DFT-PBE gives CsAlGeO₄ (P31c) a magnetic moment per atom of 0.00 μB per atom.

DFT-r2SCAN predicts that ilmenite-type MgSnO3 (R-3) has a bulk modulus B of 160 GPa.

DFT-r2SCAN predicts that ordered NaFeTe₀.₅Se₁.₅ (C2) has a heat of formation of -0.69 eV/atom.

r2SCAN+rVV10 gives Bi₂Mn₄Se₇ (R3m) a heat of formation of -0.71 eV/atom.

DFT-r2SCAN predicts that KNi₄S₄ (I4/m) has a cell volume per atom of 16.5 Å³ per atom.

PBE force theorem predicts that HfFe5 (F-43m) (transition: Curie) has a θ_CW (magnetic force theorem) of 1772 K, a magnon bandwidth from the magnetic force theorem of 554 meV and a spin-wave stiffness D from the magnetic force theorem of 525 meV Å².

DFT-HSE06 predicts that Cs₂PoF₆ (C2/m) has a heat of formation of -2.61 eV/atom.

DFT-PBE gives YCoC (P4₂/mmc) a largest atom-resolved magnetic moment of 0.69 μ_B, a saturation magnetic polarisation J_s of 0.00 T, a magnitude of the spin polarization at the Fermi level of 0.0 % and an energy advantage of parallel spin alignment over the best alternative arrangement of -10 meV per magnetic atom.

DFT-r2SCAN gives Cs₃ScF₆ (R3̄c) (metal: Li) a lower limit of the electrochemical stability window vs. Li of 0.48 V and a theoretical Li capacity of the first reduction plateau of 48 mAh/g.

r2SCAN+rVV10 predicts that TiP₂O₇ (R3̄) has a heat of formation of -2.70 eV/atom.

r2SCAN+U gives K₂Mn₃F₁₂ (R3̄m) a ρ_calc of 3.23 g/cm³ and a decomposition energy (negative if stable) of 27 meV/atom.

DFT-PBE gives CeTc2P2 (I4/mmm) a ρ_calc of 7.83 g/cm³, a decomposition energy (negative if stable) of -43 meV/atom, a cohesive energy of the solid of 5.96 eV/atom and a DOS at E_F of 0.98 per eV per atom.

DFT-r2SCAN gives α-MnS (Fm-3m) a largest atom-resolved magnetic moment of 4.30 μ_B, a saturation magnetic polarisation J_s of 0.00 T and an energy advantage of parallel spin alignment over the best alternative arrangement of -116 meV per magnetic atom. As measured, MnS (Fm-3m) has an ordered moment of 5 μB (α, for Mn, 4.2 K).

DFT-PBE predicts that LiScS₂ (R3̄m) has a bulk modulus B of 55 GPa.

DFT-r2SCAN gives BeTe (F4̄3m) a cell volume per atom of 22.7 Å³ per atom.

HSEsol predicts that LiAcSiS₄ (Ama2) has a heat of formation of -1.63 eV/atom.

DFT-r2SCAN gives SrAlGe (P63/mmc) a modulus of elasticity in shear of 38 GPa and a Young's modulus E of 92 GPa.

DFT-HSE06 predicts that Au₂CrF₇ (C2/m) has an electronic band gap at the HSE06 level of 2.35 eV.

DFT-r2SCAN predicts that Na2MnFeP2 (P-4m2) has a cell volume per atom of 17.7 Å³ per atom.

DFT-HSE06 predicts that SiPN₃ (Cm) has a theoretical minimum direct band gap of 5.26 eV.

r2SCAN+rVV10 gives Cs₂AgBSe₄ (Pc) a theoretical E_g of 2.19 eV.

DFT-r2SCAN predicts that fergusonite LuNbO₄ (C2/c) has a ρ_calc of 7.74 g/cm³, a decomposition energy (negative if stable) of -105 meV/atom and a cohesive energy of the solid of 7.11 eV/atom.

r2SCAN+rVV10 predicts that (H2POF)(PF3) (P-1) has a heat of formation of -1.83 eV/atom.

DFT-r2SCAN predicts that BaFe₂Ge₂ (I4/mmm) has a largest atom-resolved magnetic moment of 2.77 μ_B, a saturation magnetic polarisation J_s of 0.00 T, a magnitude of the spin polarization at the Fermi level of 0.0 % and an energy advantage of parallel spin alignment over the best alternative arrangement of -96.6 meV per magnetic atom.